Within SCAN, Cu2ZnSiSeSTe2 (space group Cm) (remark: doubtful: it includes the strain energy of another functional's geometry) is found to have an energy of mixing ΔE_mix (reference states: Cu2ZnSiS2Te2 and Cu2ZnSiSe2Te2, both in space group Fmm2) of -1.270 meV atom⁻¹.